Computed values

## CF₄* on W(110)
rev-vdW-DF2 results
longest intra-adsorbate F-C bond length: 1.34 Å

## CF4 adsorbed on Ru(0001)
rev-vdW-DF2 results
longest intra-adsorbate F-C bond length: 1.34 Å